PET-MAD-S 1.6 (machine-learned potential) predicts that ZnBeSi2As4 [I-4] (remark: without LO-TO splitting) has a highest Γ-point phonon frequency of 516 cm⁻¹.
r2SCAN gives tetragonal CoSn2 [I4/mcm] ([110] axis strained uniaxially by -3%) a DOS within ~0.2 eV of E_F of 0.469 states/eV per atom, a strain-induced change in total energy of 10.23 meV/atom and a uniaxial stress σ (positive in tension) of -5.924 GPa.